Simulation summary

Formula & Case & Method & Remark & Adsorbate-induced vacuum level shift relative to the adsorbate-free surface [eV] \\
\hline
α-cristobalite SiO2(101) with 4.9 Q³ silanols/nm² & adsorbed product of the step O-H* + O-Hf(NEtMe)3* → (O)2Hf(NEtMe)2* + HNEtMe (earlier: Hf(NEtMe)4 binds at O-H and loses NEtMe as HNEtMe), surface coverage 0.61 nm⁻² & r2SCAN on r2SCAN+rVV10 geometries & the product may have lower forms & -0.61 \\